DFT results

non-crystalline InGaZnO$_{4}$ formed by cooling at 270 kelvin per picosecond, In atom (bonded to 6 O; 3.80 Å from the defect) at an O vacancy (charge 0; the missing O was bonded to 1 In, 2 Ga and 1 Zn; nearest metals In at 1.2 Å, Ga at 1.7 Å, Ga at 2.3 Å, Zn at 2.6 Å and In at 3.6 Å) by r²SCAN (remark: such values missed their lab check, which had only other elements; a learned potential made the glass) -> ¹¹⁵In quadrupole coupling C_Q (eQV_zz/h) -193 MHz, quadrupole asymmetry parameter η 0.52
Sc in place of an interfacial Al atom in the Al$_{3}$Sc(111)/Ti(0001) coincidence cell, antisite coverage of one per 0.87 nm², surface unit cells matched 1:4, relative rotation 0°, -1.6% and -1.6% strain on Ti by GGA-PBEsol (remark: not checked against measurements; an idealized interface, with no sites tried inside the Ti) -> segregation energy at the most stable site, relative to a substitutional site in bulk Al$_{3}$Sc (negative = favorable segregation) -0.13 eV
gas-phase DEA reaction AsI$_{3}$ + e⁻ → AsI$_{2}$⁻ + I by r2SCAN-D4//ωB97X-D3(BJ) (remark: not checked against measurements; a ground state's spin is unsure) -> 0 K thermochemical limit for the reaction -0.08 eV
(2×1) Si(100) with H on every dimer atom, one each, etch step (*Ge)2(*SiH)SiH + H2O2(g) → (*Ge)(*SiH)SiH(OH) + *Ge(OH) (H2O2 breaking the Si-Ge back bond; Ge in place of two of the site's Si neighbours), in-plane supercell area: 1.18 nm2 by r2SCAN+rVV10 (remark: a structure isn't fully relaxed) -> interatomic Si-O distance in the activated complex (bond made by the reaction) 1.91 Å, interatomic Ge-O distance in the activated complex (bond made by the reaction) 3.10 Å, O···O separation in the transition state, a bond that is broken 1.77 Å, r(Si-Ge) at the TS, bond broken 2.43 Å, lower limit of the imaginary vibrational frequency at the transition state 339 cm^-1
monoclinic (P21/c) ZrO2 with Sm on 18.8% of the cation sites and compensating vacancies on 4.69% of the O sites, stress-free, one quasi-random Zr26Sm6O61 cell by r2SCAN+rVV10 (remark: not checked against measurements; 4f levels left out) -> calculated band-gap energy (counting any defect levels) 4.1 eV
GaP (gallium(III) phosphide), $\mathrm{Cl_{P}}$ defect by r²SCAN -> N$_{unpaired}$ (q = +2) 0.0, N$_{unpaired}$ (q = +1) 1, N$_{unpaired}$ (q = 0) 0.0, N$_{unpaired}$ (q = -1) 1, N$_{unpaired}$ (q = -2) 0.0, Cl site-projected magnetic moment inside the PAW augmentation sphere, defect charge +1 0.05 μB
gas-phase reaction Al(CH3CH(CH2)CH3)2(CH2CHCH2) → AlH(CH3CH(CH2)CH3)(CH2CHCH2) + CH3C(CH2)CH3 by RPBE//PBE0-D3(BJ) (remark: the same calculation in ωB97M-V missed its lab check) -> enthalpy of reaction at 298 K 53.3 kJ mol⁻¹
the gas-phase reaction Fe(mmp)2 → Fe(mmp) + mmp, mmp: 1-methoxy-2-methyl-2-propoxo by PBE0-D3(BJ) -> shortest Fe-O bond to the ligand that leaves, measured in the reactant before dissociation 1.854 Å, max. Fe-O bond length, leaving ligand in reactant 2.197 Å, total WMBO to the leaving ligand 0.65, Q$_{Bader}$(L), L = leaving ligand, reactant geometry -0.69 e, non-ZPE-corrected dissociation energy to fragments in their unrelaxed geometries 456 kJ mol⁻¹
the gas-phase reaction GeH3(OtBu) → GeH2(OtBu) + H by ωB97M(2)//PBE0-D3(BJ) -> bond dissociation enthalpy, ΔH_298 347.1 kJ mol⁻¹
Sc/F co-substituted anatase TiO$_{2}$ with 1 Sc on the Ti sublattice and 1 F on the O sublattice per 16 f.u., stress-free Pmm2 phase, lowest-energy configuration sampled, parent anatase axes ordered a ≤ b by PBEsol on r2SCAN+rVV10 geometries (remark: not checked against measurements) -> average Born effective charge of O along the a axis -3.08 e, mean Born charge of oxygen in the b direction -3.28 e, Born effective charge along c averaged over all O ions -2.82 e, average Born effective charge of F along the a axis -3.12 e, mean Born charge of fluorine in the b direction -0.81 e, Born effective charge along c averaged over all F ions -1.25 e
Rh_5/GaN(10$\bar{1}$0) (clean surface), lowest in energy among the heaped or upright isomers by r2SCAN+rVV10 -> minimum intra-cluster Rh-Rh bond length 2.42 Å, distance to the nearest surface N atom 2.19 Å, Bader charge transfer from the cluster to the support (positive when the cluster loses electrons) 0.14 e, μ$_{spin}$(cluster), Hirshfeld 4.8 μB, cluster–support adhesion energy, E$_{adh}$ (gas-phase cluster fixed in the adsorbed geometry as reference, positive for binding) 8.44 eV
single C_Al defect 4.7 Å beneath the Al-terminated (001) surface of θ-CuAl$_{2}$, carbon relaxes away from the ideal site by rev-vdW-DF2 -> Δz of C from the topmost clean-surface atoms (positive outward) -5.93 Å, off-site displacement of C 1.38 Å, nearest C–Al separation 2.00 Å, nearest C–Cu separation 2.31 Å, partial charge on C from Bader analysis -2.41 e, largest host-lattice atomic displacement u$_{max}$ 0.51 Å
a single Ru adatom on W(110) under 1.5% of biaxial tension by r2SCAN+rVV10 (remark: not checked against measurements) -> activation energy for adatom hopping along the easiest direction 0.865 eV
beta-gallium(III) oxide, $\mathrm{Mg_{Ga}}$ defect, octahedrally coordinated Ga site, q = -1, defect density 1e20 cm⁻³, without phonon-carrier scattering, orientation-averaged by r2SCAN + T-matrix and Boltzmann transport (remark: this method missed its lab check on dopants that give free carriers; the defect's scattering is probably a little low; probably a little high, from the phonon mesh) -> suppression of the phonon thermal conductivity at 300 K 4.5 %, increase in inverse thermal conductivity at 300 K 2.5 m K/kW
bare TiN(100) versus amorphous Si3N4 with 4.3 NH2 and 4.3 NH per nm², initial uptake of bis(ethylcyclopentadienyl)ruthenium after the inhibitor dichlorodimethylsilane (100 Pa; a layer with a one-molecule gap in each cell wherever it stays), precursor at 10 Pa by transition-state theory on r2SCAN+rVV10 (no better than guessing on published processes) (remark: this method missed its lab check on sticking probabilities; first steps on ideal surfaces, not a film's selectivity; one patch of a glass that a learned potential made; the slab has a lower form; this approach missed its lab check on selectivity; uptake on TiN(100) may be too high) -> lg of the uptake rate on TiN(100) relative to that on Si$_{3}$N$_{4}$, at 150 °C 26.6
Si–O bond cleavage in Si(OSiH$_{3}$)$_{2}$F-OSiH$_{3}$ (a cluster model of SiO$_{2}$) by H$_{3}$PO$_{4}$ in aqueous solution, associative pathway, 3 additional explicit waters, etchant concentration 1 mol/L by ωB97M-V/SMD//B3LYP-D4 (remark: this method missed its lab check; in ωB97M-V/SMD it lies below a neighboring minimum, so is no barrier from that side) -> ΔG(separated reactants → TS2) at 25 °C (H transfer) 56.8 kJ mol⁻¹, relative Gibbs energy of TS3 (Si-O scission, 25 °C, separated reactants = 0) 56.8 kJ mol⁻¹
Ti-substituted Pca2₁ Hf$_{0.5}$Zr$_{0.5}$O$_{2}$, 6.25% of cation sites, Hf$_{15}$Zr$_{15}$Ti$_{2}$O$_{64}$ SQS supercell, one configuration, matched to the polar phase's (111) plane at -2% biaxial strain, own lowest-energy orientation by LDA (remark: not checked against measurements) -> smallest pseudocubic lattice constant 4.948 Å, intermediate axis length of the pseudocubic unit cell 4.958 Å, longest cell edge in the pseudocubic setting 5.140 Å
gas-phase dissociative ionization e⁻ + Al(acac) → Al⁺ + acac + 2 e⁻, acac: acetylacetonato by ωB97M-V//ωB97X-D3(BJ) (remark: not checked against measurements) -> 0 K thermochemical limit for the reaction 10.87 eV
free-standing ($\bar{1}$11) slab of monoclinic (P21/c) Hf$_{0.5}$Zr$_{0.5}$O$_{2}$ with 3 cation layers, lateral cell dimensions optimized, areas counted as cut, Hf and Zr on alternating atomic planes, nothing adsorbed by one-shot HSE06 on r2SCAN+rVV10 orbitals and geometries (remark: not checked against measurements; the k-mesh can miss a band edge) -> bulk-referenced electron affinity (average of the two surfaces) 2.49 eV
gaseous Ni(NH2)2, name: diamidonickel by r2SCAN-D4//ωB97X-D3(BJ) (remark: the singlet is spin-contaminated, so the true gap may differ much) -> E(singlet) − E(triplet) 0.15 eV
gas-phase protolysis Pt(MeCp)(CH3)3 + CH3OH → Pt(CH3O)(CH3)3 + MeCpH, MeCpH: 1-methylcyclopentadiene by PBE0-D3(BJ)//ωB97X-D3(BJ) (remark: the same calculation in ωB97M-V missed its lab check on transition metals' reaction enthalpies) -> ΔH$_{rxn}$ at 298 K 146.1 kJ mol⁻¹
alpha-aluminum oxide, $\mathrm{In_{Al}}$ defect, charge -1, spin 1/2, about C3 symmetry, nucleus: O with 4 Al at 1.86 to 1.99 Å, 3.12 Å from the atom with the most spin, mean of 3 alike by HSE (remark: this charge is never the stable one) -> isotropic ¹⁷O hyperfine constant A$_{iso}$ -28.5 MHz, ¹⁷O anisotropic HFCC A$_{aniso}$ (A∥ = A$_{iso}$ + 2A_aniso) -1.90 MHz, quadrupolar coupling constant χ of oxygen-17 2.25 MHz, η 0.39, N↑ − N↓ in the atom's Voronoi cell 0.028 electrons, net s-electron spin within the atom's projector augmented-wave sphere 0.003 electrons
gas-phase reaction ZrF4(NH2Me) → ZrF4 + MeNH2 by a collision-limit estimate on PBE0-D3(BJ) (remark: not checked against measurements) -> log10 of the upper limit to the high-pressure-limit rate constant (s⁻¹) at 200 °C 6.5, log10 of the upper limit to the high-pressure-limit rate constant (s⁻¹) at 300 °C 8.4, log10 of the upper limit to the high-pressure-limit rate constant (s⁻¹) at 400 °C 9.8
bare Ru(0001) slab, reaction Ru(EtCp)2 → C14H17Ru* + H* (by C-H scission; Ru(EtCp)2 = bis(ethylcyclopentadienyl)ruthenium) at a full inhibitor layer of C6H6 (bound by C6H6 → C6H6*; 2.5 per nm²), less one molecule per cell,, 1.57 nm² periodic slab, gas held at 10 Pa by transition-state theory on optB88-vdW//r2SCAN+rVV10 (remark: not checked against measurements; assumes that the H is carried off; the inhibitors move aside, over an unknown barrier; with estimated vibrations) -> log10 of net reaction events per site per second at 150 °C, disregarding competing reactions 1.1, log10 of net reaction events per site per second at 250 °C, disregarding competing reactions 0.6, log10 of net reaction events per site per second at 350 °C, disregarding competing reactions 0.3
free-standing (110) slab of tetragonal (P42/nmc) ZrO$_{2}$ with 8 cation layers, hkl in the 3.6 × 3.6 × 5.2 Å cell setting, O → 2 F substitution at a coverage of 2 per 26 Å² on each surface by r2SCAN+rVV10 (remark: not checked against measurements; it may have no barrier to the lower form; only metastable) -> average net cation charge from Bader analysis in cation layer 1 from the surface, mean of both surfaces 2.78 e, average net cation charge from Bader analysis in cation layer 2 from the surface, mean of both surfaces 2.68 e, average net cation charge from Bader analysis in cation layer 3 from the surface, mean of both surfaces 2.68 e, average net cation charge from Bader analysis in cation layer 4 from the surface, mean of both surfaces 2.69 e
Ti(CH3CH(CH3)O)4 adsorbed on Si-terminated C54-TiSi2(111) precovered with 8.8 Si per nm², periodic surface cell of 1.82 square nanometres by rev-vdW-DF2 (remark: the search may have missed a lower arrangement of the layer) -> shortest O–Si bond length between adsorbate and surface 1.80 Å, longest C–C bond in the adsorbed species 1.52 Å, maximum Ti-O bond length within the adsorbate 2.02 Å, maximum C-O bond length within the adsorbate 1.51 Å
reaction [Ni(H$_{2}$O)$_{6}$]²⁺ + C$_{5}$HF$_{6}$O$_{2}$⁻ ⇌ [Ni(C$_{5}$HF$_{6}$O$_{2}$)(H$_{2}$O)$_{4}$]⁺ + 2 H$_{2}$O in aqueous solution, ligand, in any protonation state: hexafluoroacetylacetonate by LC-ωPBE-D3(BJ)/SMD//B3LYP-D4 with no outer waters (remark: the same calculation in ωB97M-V/SMD missed its lab check; the method's mean absolute error on like measurements is 8.8 log units) -> binding constant expressed as log10 K at 25 °C 8.8
amorphous HfO$_{2}$ with 6.7 OH/nm², reaction O-H* + Hf(NEtMe)4 → O-Hf(NEtMe)3* + HNEtMe (Hf(NEtMe)4 = tetrakis(ethylmethylamido)hafnium) at a full inhibitor layer of trimethoxy(propyl)silane (bound by Si(nPr)(OMe)3 + H* → SiC5H13O2* + CH4O; 2.5 per nm²), 1.19 nm² periodic slab model by ωB97M-V//r2SCAN+rVV10 (remark: not checked against measurements; from a constrained structure, not a true saddle; one patch of a glass that a learned potential made) -> TS energy relative to separated reactants 2.68 eV, activation energy E$_{a}$ referenced to the adsorbed state 3.53 eV, ΔE$_{TS}$ = E$_{TS}$(with inhibitor) − E$_{TS}$(without inhibitor), best site on each surface 4.93 eV
initially bare AlN(10$\bar{1}$0) surface at HCl coverage of 2.2 nm⁻², in-plane supercell area: 0.93 nm2 by r2SCAN+rVV10 -> mean QTAIM (Bader) atomic charge in the starting surface, surface Al subsequently bonded to 1 added Cl 2.43 e, avg. Bader partial charge, surface Al carrying 1 added Cl, after modification 2.50 e, average initial length of the Al–N back bonds left unbroken by the modification, for surface Al atoms that bond to 1 added Cl 1.810 Å, average backbond length to N after the modification for surface Al bound to 1 of the added Cl (intact backbonds only) 1.876 Å
C dangling bond (backed by three C) near the interface of SiO2 on diamond(111), 0.7 Å into the diamond from interface 1, total charge 0, reaction: C• + H2 → C-H + H by r²SCAN (remark: one path at one site in one model; not checked against measurements) -> E$_{IS}$ − E(DB⁰) − E(H$_{2}$, gas) -0.01 eV, saddle-point energy relative to the neutral dangling bond and H$_{2}$ at infinite separation 0.59 eV, energy of the reaction-path end point relative to the neutral dangling bond and H$_{2}$ at infinite separation 0.13 eV, total-energy change from separated reactants to separated products 0.22 eV
one F atom replacing one O atom in amorphous In-Zn oxide (In:Zn atomic ratio 2:1), O site, host d(O–In) = 2.13, 2.17, 2.18, 2.24 Å, E$_{F}$ = E$_{CBM}$, μ = ½E(F$_{2}$) and ½E(O$_{2}$) by HISS (remark: a learned potential made the glass; not checked against measurements; one site in one model) -> defect formation energy, q = +1 -1.23 eV
reaction CoCl$_{2}$(C$_{2}$H$_{4}$)(g) + e⁻ → CoCl$_{2}$⁻(g) + C$_{2}$H$_{4}$⁺(g) + e⁻ by CCSD(T)//ωB97X-D3(BJ) (remark: not checked against measurements) -> 0 K thermochemical limit for the reaction 8.57 eV